According to HISS, a vacant oxygen site in monoclinic zirconium(IV) oxide (P2_1/c) (on the O site with 3 Zr neighbours at a mean 2.09 Å, net spin 0 μB at charge +2 and 1 μB at charge +1) (remark: this method missed its lab check) has a transition level above valence band (+2/+1) of 4.29 eV and a transition level below conduction band (+2/+1) of 1.85 eV.
According to r²SCAN, a Zn atom (neighbours O at 1.94, 1.95 and 2.06 Å; nearest metal Zn at 2.85 Å; 1.8 Å from the defect) at an O vacancy (charge +1; the missing O was bonded to 1 In, 1 Ga and 2 Zn; nearest metals Ga at 1.7 Å, Zn at 1.8 Å, Zn at 2.0 Å, In at 2.6 Å and Zn at 3.3 Å) in amorphous In-Ga-Zn oxide (In:Ga:Zn = 5:1:6) (remark: a learned potential made the glass; this form is never the stable one in HSE06) has a net s spin on the atom (in its PAW sphere) of 0.025 electrons, a net p spin on the atom (in its PAW sphere) of 0.035 electrons and a net d spin on the atom (in its PAW sphere) of 0.011 electrons.
At the r2SCAN with semicore states level, an O atom (bonded to 1 In and 2 Ga at 1.86 to 2.09 Å) in amorphous oxide of In and Ga in the atomic ratio 1:1 (defect-free, quenched sample 3) (remark: such values missed their lab check; a learned potential made the glass; the sign means little, as η is near 1) shows a quadrupole coupling C_Q of ¹⁷O of -3.93 MHz.
At the ωB97M-V//ωB97X-D3(BJ) level, the gas-phase dissociative ionization e⁻ + WCl5(SMe2) → WCl5⁺ + Me2S + 2 e⁻ (remark: not checked against measurements) shows a thermochemical threshold energy at 0 K of 9.79 eV.
According to r2SCAN on r2SCAN+rVV10 geometries, the reaction Ca-O + H2O → Ca-OH + H-O of one molecule with one Ca-O bond in amorphous CaMgSi2O6 (at one 2.27 Å bond picked as typical, with the attacked Ca bonded to 6 O, and the leaving O to 1 Si and 2 Ca at angles of 117° and 135° to the bond) (remark: barely checked against measurements; a learned potential made the glass; other bonds change too; probably about 0.2 eV too low, to judge by coupled cluster on molecules; the search is unsure in glasses with a metal; the attacked bond doesn't fully break) has a transition-state energy (relative to the free gas and the empty glass) of 1.42 eV.
At the rev-vdW-DF2 level, the reaction Mo((CH3)3CN)2(N(CH3)2)2* → Mo((CH3)3CN)2(N(CH3)2)* + N(CH3)2* on Mo(110) precovered with 9.1 H per nm² (1.75 nm² cell) (remark: this method missed its lab check on clean surfaces' barriers) shows an activation barrier from the adsorbed reactant of 0.69 eV, an energy of the transition state relative to the gas-phase reactant of -3.48 eV and an energy of the transition state less that on the clean surface, both relative to the gas of 0.49 eV.
At the r2SCAN+rVV10 level, BF3 on fluorinated monoclinic HfO2(-111) with 18.3 F/nm² (coverage 0.76 per nm², intact) (remark: the surface is metastable, as it has a lower form; a bond of the surface opens) shows a shortest bond from adsorbate F to surface Hf of 2.20 Å, a shortest bond from adsorbate B to surface F of 1.57 Å and a largest change in B-F bond length on adsorption of 0.156 Å.
According to HSE06 ΔSCF on r2SCAN+rVV10 geometries, a C atom (bonded to N and 3 C; C-N 1.46 Å, C-C 1.53 to 1.54 Å) of gaseous N,N'-di-tert-butylacetamidine (HtBu-amd) (isolated molecule) has a core-level C 1s binding energy (from the vacuum level, calibrated to one measured line) of 291.00 eV and a core-level C 1s binding-energy shift (relative to C bonded to 4 H in gaseous CH4) of 0.16 eV.